Computed values

r2SCAN gives V_Sr⁰ in cubic ordered Ca0.75Sr0.25 (space group Pm-3m) (32-site supercell) a density of electronic states g(E) within roughly 0.4 eV on either side of the Fermi level of 1.156 states/eV per atom.
PBEsol gives the (10-10) face of trigonal Ag1 Au1 Pd2 Sn2 (space group P-3m1) (thickness t = 8.0 Å) (remark: doubtful: the cells may differ in a second way, such as a distortion that only some of them made, so their differences needn't come from the stated change) a surface energy γ of 0.78 J m-2.
r2SCAN+D4 gives In2PN (space group P-4m2) a calculated band gap of 0.00 eV.
PBE+D3 predicts that the (110) face of tetragonal ordered Mg0.5Zn0.5O (space group P4/mmm) (thickness t = 6.4 Å) has an EA of 3.37 eV.
PBE predicts that the (100) surface of Y2Sc2InN5 (space group C2/m) (4.8 Å film) has a surface energy γ of 2.62 J m-2.
MACE-MPA-0+D3(BJ) (machine-learned potential) predicts that PbMnCl2I2 (space group P2/m) has a shear modulus (VRH average) of 9.90 GPa, a Young's modulus (Voigt–Reuss–Hill average) of 25.05 GPa and a Poisson's ratio (Voigt–Reuss–Hill average) of 0.265.
PBE gives the (001) face of monoclinic Lu1 Nb1 O4 (space group P2/c) (thickness t = 10.5 Å) a surface energy γ of 0.89 J m-2.
PBE predicts that the (100) face of FeB-type TiSi (thickness t = 16.3 Å) has a surface energy γ of 2.33 J m-2.